Simulation summary

Free holes in NaBeB₃O₆ (space group No. 33) was studied in r2SCAN+SOC (remark: The holes are so heavy that they may hop rather than move in bands, which the calculation assumes), where its absolute Seebeck coefficient S(T = 600 K) at doping level N = 1e+18 cm⁻³ equals 820 uV/K, its absolute Seebeck coefficient S(T = 600 K) at doping level N = 1e+19 cm⁻³ equals 622 uV/K, its absolute Seebeck coefficient S(T = 600 K) at doping level N = 1e+20 cm⁻³ equals 423 uV/K and its absolute Seebeck coefficient S(T = 600 K) at doping level N = 1e+21 cm⁻³ equals 223 uV/K. Within HSE06+SOC, free holes in NaBN₂H₆ (sodium hydrazinidoborane) (space group No. 14) (remark: The holes are so heavy that they may hop rather than move in bands, which the calculation assumes) is found to have an absolute Seebeck coefficient S(T = 600 K) at doping level N = 1e+18 cm⁻³ of 806 uV/K, an absolute Seebeck coefficient S(T = 600 K) at doping level N = 1e+19 cm⁻³ of 607 uV/K, an absolute Seebeck coefficient S(T = 600 K) at doping level N = 1e+20 cm⁻³ of 408 uV/K and an absolute Seebeck coefficient S(T = 600 K) at doping level N = 1e+21 cm⁻³ of 206 uV/K. Free holes in ilmenite-type zinc metasilicate was studied in HSE06+SOC, where its absolute Seebeck coefficient S(T = 600 K) at doping level N = 1e+18 cm⁻³ equals 852 uV/K, its absolute Seebeck coefficient S(T = 600 K) at doping level N = 1e+19 cm⁻³ equals 654 uV/K, its absolute Seebeck coefficient S(T = 600 K) at doping level N = 1e+20 cm⁻³ equals 456 uV/K and its absolute Seebeck coefficient S(T = 600 K) at doping level N = 1e+21 cm⁻³ equals 263 uV/K. Within HSE06+SOC, holes in GeIr2Se5 (space group P2/m) is found to have an absolute Seebeck coefficient S(T = 600 K) at doping level N = 1e+18 cm⁻³ of 720 uV/K, an absolute Seebeck coefficient S(T = 600 K) at doping level N = 1e+19 cm⁻³ of 521 uV/K, an absolute Seebeck coefficient S(T = 600 K) at doping level N = 1e+20 cm⁻³ of 324 uV/K and an absolute Seebeck coefficient S(T = 600 K) at doping level N = 1e+21 cm⁻³ of 134 uV/K. Within HSE06+SOC, n-type carriers in BaSrMgTeO₆ (space group No. 216) is found to have an absolute Seebeck coefficient S(T = 600 K) at doping level N = 1e+18 cm⁻³ of -456 uV/K, an absolute Seebeck coefficient S(T = 600 K) at doping level N = 1e+19 cm⁻³ of -262 uV/K and an absolute Seebeck coefficient S(T = 600 K) at doping level N = 1e+20 cm⁻³ of -99 uV/K. Free holes in BiGaTeO₆ (space group No. 149) was studied in r2SCAN+SOC, where its absolute Seebeck coefficient S(T = 600 K) at doping level N = 1e+18 cm⁻³ equals 594 uV/K, its absolute Seebeck coefficient S(T = 600 K) at doping level N = 1e+19 cm⁻³ equals 397 uV/K, its absolute Seebeck coefficient S(T = 600 K) at doping level N = 1e+20 cm⁻³ equals 211 uV/K and its absolute Seebeck coefficient S(T = 600 K) at doping level N = 1e+21 cm⁻³ equals 94 uV/K. Within HSE06+SOC, electrons in Al6Ge5 (space group R-3c) is found to have an absolute Seebeck coefficient S(T = 600 K) at doping level N = 1e+18 cm⁻³ of -645 uV/K, an absolute Seebeck coefficient S(T = 600 K) at doping level N = 1e+19 cm⁻³ of -450 uV/K, an absolute Seebeck coefficient S(T = 600 K) at doping level N = 1e+20 cm⁻³ of -258 uV/K and an absolute Seebeck coefficient S(T = 600 K) at doping level N = 1e+21 cm⁻³ of -95 uV/K. Within r2SCAN+SOC, electrons in C10H18O4Pb (space group P-1) (remark: The electrons are so heavy that they may hop rather than move in bands, which the calculation assumes) is found to have an absolute Seebeck coefficient S(T = 600 K) at doping level N = 1e+18 cm⁻³ of -702 uV/K, an absolute Seebeck coefficient S(T = 600 K) at doping level N = 1e+19 cm⁻³ of -504 uV/K, an absolute Seebeck coefficient S(T = 600 K) at doping level N = 1e+20 cm⁻³ of -305 uV/K and an absolute Seebeck coefficient S(T = 600 K) at doping level N = 1e+21 cm⁻³ of -103 uV/K.